DFT results

Within ωB97X-D3(BJ), the exit-channel complex of the gas-phase ZrF4 + GeH4 → ZrHF3 + GeH3F ligand exchange (multiplicity = 1) is found to have a r(Zr–F) of the scissile bond of 2.30 angstrom, a Mayer bond order for the zirconium–fluorine bond that undergoes cleavage in the reaction of 0.22, a r(Ge–H) of the scissile bond of 4.01 angstrom, a Mayer bond order for the germanium–hydrogen bond that undergoes cleavage in the reaction of 0.00, a Zr–H distance (bond formed in the reaction) of 1.85 angstrom and a zirconium-hydrogen bond order from Mayer analysis for the bond that the reaction forms of 0.97.